Calculated properties

Within r²SCAN, a (0001) slab of zirconium carbide Zr3C (R-3m) (terminated by Zr over Zr and C) is found to have a work function φ of 4.15 eV.